[r²SCAN+rVV10] a shorted capacitor of tetragonal (P4mm) PbTiO3 (001) between Ag(001) electrodes, 17 cation planes thick, ending in PbO, fcc Ag strained to fit the film, abrupt single-domain model, planes counted from the interface that the polarization points away from (remark: not checked against measurements; the electrode is strained by up to 5.0%): layer-projected DOS at the Fermi energy, cation layer 1 = 0.069 per eV per cation, layer-projected DOS at the Fermi energy, cation layer 2 = 0.017 per eV per cation, layer-projected DOS at the Fermi energy, cation layer 3 = 0.0023 per eV per cation, layer-projected DOS at the Fermi energy, cation layer 4 = 0.00086 per eV per cation, layer-projected DOS at the Fermi energy, cation layer 5 = 0.00015 per eV per cation, layer-projected DOS at the Fermi energy, cation layer 6 = 6.3e-05 per eV per cation
[RPBE//rev-vdW-DF2] the reaction (CH3)3CNH2* → CH3C(CH2)(CH3)NH2* + H* on Ru(0001) (remark: not checked against measurements): reaction energy E_rxn, non-interacting separate adsorbates = 0.06 eV
[HSE06 on r²SCAN geometries] underdense amorphous InGaZnO₄ of density 5.24 g/cm³, O atom (bonded to 1 In, 1 Ga and 1 Zn; 3.05 Å from the defect) at interstitial H (charge -1; as a hydroxyl; nearest metals Ga at 2.4 Å, Zn at 2.5 Å, Ga at 3.1 Å, Ga at 3.6 Å and Zn at 3.6 Å) (remark: such values missed their lab check; a learned potential made the glass; it may ionize in a larger cell; metals trap two of the electrons, and in HSE06 such forms are almost never as stable as charge +1; includes a lasting rearrangement of the glass): ¹⁷O quadrupolar coupling constant C_Q = 5.79 MHz
[scalar-relativistic ωB97M-V] Ba + Lu system (two neutral atoms in free space), lowest unrestricted SCF solution located (remark: unlike r2SCAN's): twice the total spin projection (2S_z) at 0.5 Å = 3, twice the total spin projection (2S_z) at 1.4 Å = 3, twice the total spin projection (2S_z) at 1.5 Å = 3, twice the total spin projection (2S_z) at 2 Å = 1
[rev-vdW-DF2] α-cristobalite SiO₂(101) slab bearing 4.9 single silanols (≡Si-OH) per square nanometer of surface, band of the O-H stretch of weakly hydrogen-bonded OH bonded to Si (2 modes per cell) at the reacting site before the step O-H* + HfBr4 → O-HfBr3* + HBr, A_cell = 1.6 nm² (remark: not checked against measurements): surface-normal component of the infrared intensity per cell = 34 km/mol
[PBE0-D3(BJ)//ωB97X-D3(BJ)] gas-phase dissociative electron attachment e⁻ + WO2Me → W(O)Me⁻ + O (remark: not checked against measurements): thermodynamic threshold energy at 0 K = 6.09 eV
[r²SCAN+rVV10//rev-vdW-DF2] reaction MoO2Br2(g) + 3 SiH4(g) → Mo(s) + SiBr2(g) + 2 SiH3OH(g) + 2 H2(g) (remark: this method missed its lab check, putting depositions too far uphill): reaction energy (electronic) = -0.83 eV, reaction Gibbs energy at 200 °C with all gaseous species at partial pressures of 1 bar = -1.44 eV, reaction Gibbs energy at 300 °C with all gaseous species at partial pressures of 1 bar = -1.60 eV, reaction Gibbs energy at 400 °C with all gaseous species at partial pressures of 1 bar = -1.76 eV
[HSE06 on r²SCAN geometries] amorphous Ga-Zn-O with Ga:Zn = 2:1, O atom (bonded to 2 Ga and 1 Zn at 1.81 to 2.05 Å), non-defective cell, melt-quench realization 2 (remark: such values missed their lab check; a learned potential made the glass): ¹⁷O quadrupolar coupling constant C_Q = -5.32 MHz
[harmonic transition-state theory on RPBE//rev-vdW-DF2] surface decomposition of SiBrI₃* to SiI₃* + Br* on the Si termination of Mo₃Si(110) (remark: it probably has a faster way to split; no saddle was found on the path): base-10 logarithm of the forward reaction rate constant in s⁻¹ at 200 °C = 11.0, base-10 logarithm of the forward reaction rate constant in s⁻¹ at 300 °C = 11.5, base-10 logarithm of the forward reaction rate constant in s⁻¹ at 400 °C = 11.9, log10 of the reverse rate constant in s⁻¹ at 300 °C, per site at unit coverages = 7.0, log₁₀ of the surface reaction probability per collision from the gas phase at 300 °C = 0.0
[PBEsol on r²SCAN geometries] interstitially incorporated Al in amorphous Ti₃₅Al₁₅N₅₀, geometry-optimized from the largest cavities, site average (remark: the same calculation in r2SCAN missed its lab check; a learned potential made the glass; single hops understate the barrier to diffusion): lowest single-hop migration barrier = 1.16 eV, solution energy at the saddle point of the lowest-barrier hop, relative to bulk Al = 1.19 eV
[scalar-relativistic Hartree-Fock] He + Al system (two neutral atoms in free space), lowest state found, referenced to the free atoms (remark: not checked against measurements): energy relative to the separated atoms at R = 0.05 Å = 5441.7 eV, energy relative to the separated atoms at R = 0.07 Å = 3503.3 eV, energy relative to the separated atoms at R = 0.1 Å = 2114.8 eV, energy relative to the separated atoms at R = 0.125 Å = 1497.4 eV, energy relative to the separated atoms at R = 0.15 Å = 1105.8 eV, energy relative to the separated atoms at R = 0.2 Å = 658.8 eV
[DFT (r2SCAN)] hexagonal Co [P6₃/mmc], at a constant hydrostatic tensile stress of 2 GPa: a-axis lattice constant = 2.476 Å, lattice constant c = 4.027 Å
[HSE06 on r²SCAN geometries] amorphous 3:1:2 indium-gallium-zinc oxide, O atom (bonded to 2 In, 1 Ga and 1 Zn at 1.98 to 2.26 Å), non-defective cell, melt-quench realization 6 (remark: such values missed their lab check; a learned potential made the glass; the sign means little, as η is near 1): ¹⁷O quadrupolar coupling constant C_Q = -1.01 MHz
[ωB97M-V//ωB97X-D3(BJ)] ionizing electron–FeO(OH) collision in the gas phase that yields the FeO cation, a neutral OH fragment and 2 free electrons (remark: not checked against measurements; a ground state's spin is unsure): thermodynamic threshold energy at 0 K = 12.43 eV
[rev-vdW-DF2] reaction CH₃CH₂NHCH₃(a) → CH₃CHNHCH₃(a) + H(a) on δ-Ni₂Si(100), Ni termination, b < a < c axis convention (remark: not checked against measurements): reaction energy E_rxn, non-interacting separate adsorbates = 0.47 eV
[r²SCAN+rVV10] isolated slab with 6 metal-atom layers built from bulk P42/nmc ZrO₂ in the (101) orientation, Miller indices based on a 3.6 × 3.6 × 5.2 Å unit cell, unpassivated, 2 Y_Zr + 1 V_O per 45 Å² cell, Y in the surface cation layer (remark: this method missed its lab check; the doped film is only metastable with the dopants in the middle): E_seg(Y) relative to the slab's central layers (negative means segregation is preferred) = -0.543 eV per Y
[r²SCAN+rVV10] isolated slab with 6 metal-atom layers built from bulk P42/nmc HfO₂ in the (101) orientation, indices referred to a 3.6 × 3.6 × 5.2 Å cell, clean surfaces, 2 Al substituting for Hf and 1 O vacancy per 45 Å² surface cell, dopants in the second cation layer from the surface (remark: this method missed its lab check; the doped film is only metastable; the doped film is only metastable with the dopants in the middle): segregation energy relative to the film center (negative = favorable) = -0.545 eV per Al
[r²SCAN+rVV10+SOC] intralayer O interstitial in free-standing monolayer 2H-MoTe₂ (remark: such values missed their lab check): (1+/0) level relative to the valence band maximum = -0.28 eV, (1+/0) level's depth below the conduction band minimum = 1.32 eV, defect level ε(+1/0) with respect to the vacuum level = -5.23 eV, (0/1-) level relative to the valence band maximum = 1.23 eV, (0/1-) level's depth below the conduction band minimum = -0.19 eV, defect level ε(0/-1) with respect to the vacuum level = -3.71 eV
[HSE06+rVV10 on r²SCAN+rVV10 geometries] single Al adatom on a free-standing pristine 1H-MoS₂ monolayer (remark: the same calculation in r2SCAN+rVV10 missed its lab check): E_sheet + E_free atom − E_sheet+atom at the most stable site = 1.68 eV, transition-state energy relative to the isolated atom, for passage through the sheet = 1.38 eV
[ωB97X-D3(BJ)] gaseous GeCl(NH2)⁺, doublet, cation of: amidochlorogermanium: Hirshfeld atomic charge of Ge = 0.76 e, Hirshfeld atomic charge of Cl = 0.09 e, q_Hirshfeld(NH2 ligand) = 0.15 e, Hirshfeld spin density on Ge = 0.67, Hirshfeld spin density on Cl = 0.21, sum of Hirshfeld atomic spin populations over the amido ligand = 0.12
[optB88-vdW//rev-vdW-DF2] hexagonal Ni₂P [P6̄2m] (remark: not checked against measurements): enthalpy of formation at 298 K from solid Ni and black phosphorus (harmonic approximation) = -0.429 eV/atom
[harmonic transition-state theory on optB88-vdW//rev-vdW-DF2] reaction Hacac* → acac* + H* on Si-terminated IrSi(011) (axes b < a < c), Hacac: acetylacetone (enol), acac: acetylacetonate (remark: the same calculation in rev-vdW-DF2 missed its lab check on barriers): base-10 logarithm of the forward reaction rate constant in s⁻¹ at 200 °C = 10.0, base-10 logarithm of the forward reaction rate constant in s⁻¹ at 300 °C = 10.5, base-10 logarithm of the forward reaction rate constant in s⁻¹ at 400 °C = 10.9, log10 of the reverse rate constant in s⁻¹ at 300 °C, per site at unit coverages = 7.1, log₁₀ of the surface reaction probability per collision from the gas phase at 300 °C = 0.0
[DFT (r2SCAN)] monoclinic HfO2 [P21/c], N on O's site next to interstitial Cu, in its lowest form at each charge (remark: the supercell may bias an open shell's anisotropy; not checked against measurements): dE_f/dε_∥ ((001) biaxial strain, tension positive, charge state +1, E_F = E_VBM) = -156 meV/%, linear coefficient of E_f(ε) for uniaxial stress in the [100] direction, ε > 0 in tension, charge state +1, ε_F at the VBM = -73 meV/%
[CCSD(T)//ωB97X-D3(BJ)] the gas-phase dissociation Nb(SH)4 → Nb(SH)3 + SH (remark: not checked against measurements): bond dissociation energy at 0 K = 3.49 eV